First-principles data

Task: estimate the one-shot HSE06 on r2SCAN+rVV10 orbitals and geometries result for a free-standing ZrO2 slab (parent phase: monoclinic P21/c, orientation: (-111), cation layers: 5) (with 4 adsorbed H2O per face in a 44 Å² surface unit cell) (remark: this method missed its lab check; some molecules are loosely bound and turn easily; sensitive to the arrangement of H; the k-mesh can miss a band edge).
Answer: E_vac − E_VBM(bulk) averaged over both surfaces 6.29 eV

Q: What does r2SCAN+rVV10 give for an unsupported (01-12) slab of corundum-type α-Al2O3 (space group R-3c) containing 8 cation layers (planes indexed using lattice constants 4.8, 4.8, 13.0 Å, after adsorption of 2 HF on each face of the 24 Å² cell) (remark: the same calculation in HSE06 missed its lab check; sensitive to the arrangement of H; the k-mesh can miss a band edge)?
A: The E_vac − E_VBM(bulk) averaged over both surfaces is 9.85 eV.

Task: estimate the HSE06 on r2SCAN+rVV10 geometries result for a free-standing Hf0.5Zr0.5O2 slab (parent phase: monoclinic P21/c, orientation: (100), cation layers: 6) (2×1 slab model, Hf and Zr on alternating atomic planes, nothing adsorbed) (remark: this method missed its lab check; the k-mesh can miss a band edge).
Answer: E_vac − E_VBM(bulk) averaged over both surfaces 8.57 eV

Q: What does one-shot HSE06 on r2SCAN+rVV10 orbitals and geometries give for a free-standing (011) film of 6 cation layers cut from polar orthorhombic (Pca21) HfO2 (polar axis c, with 3 H2O taken up on each face and 1 × (H⁺ taken off on the positive face and H⁺ added on the negative face) per 37 Å² cell) (remark: this method missed its lab check; some molecules are loosely bound and turn easily; sensitive to the arrangement of H; the k-mesh can miss a band edge)?
A: The bulk-referenced IP on the positive side of the polarization is 7.25 eV and the ionisation potential from the bulk valence band maximum at the negatively polarised face is 7.45 eV.

Q: What does HSE06 on r2SCAN+rVV10 geometries give for the 4-cation-layer rutile (P42/mnm) TiO2(110) slab in vacuum (2×1 cell of area 38 Å², 2 O added to each side in a peroxo configuration) (remark: this method missed its lab check; the k-mesh can miss a band edge)?
A: The E_vac − E_VBM(bulk) averaged over both surfaces is 8.52 eV.

Task: estimate the r2SCAN+rVV10 result for a free-standing wurtzite (P6_3mc) AlN(11-20) slab with 10 cation layers (with 3 adsorbed H2O per face in a 27 Å² surface unit cell) (remark: not checked against measurements; sensitive to the arrangement of H; the k-mesh can miss a band edge).
Answer: average ionization potential of the two surfaces 5.64 eV, χ (mean of both faces) 1.29 eV and theoretical energy band gap (counting any surface states) 4.4 eV

Task: estimate the HSE06 on r2SCAN+rVV10 geometries result for a free-standing (100) film of 7 cation layers cut from cubic (fluorite, Fm-3m) CeO2 (bare) (remark: not checked against measurements; the k-mesh can miss a band edge).
Answer: average ionization potential of the two surfaces 7.88 eV, χ (mean of both faces) 4.75 eV and theoretical energy band gap (counting any surface states) 3.1 eV

Q: What does r2SCAN+rVV10 give for a free-standing wurtzite (P6_3mc) ZnO(0001) slab with 3 cation layers (bare, faces named by its polarization as cut) (remark: not checked against measurements; the film left that phase as it relaxed, and what it became depends on the search; the k-mesh can miss a band edge)?
A: The ionization energy (IE) of the surface toward which the polarization points is 5.28 eV, the E_vac − E_VBM at the negative polar surface is 5.29 eV, the χ (P⁺ surface) is 3.57 eV, the depth of the conduction band minimum below the vacuum level of the negative polar face is 3.58 eV and the theoretical energy band gap (counting any surface states) is 1.7 eV.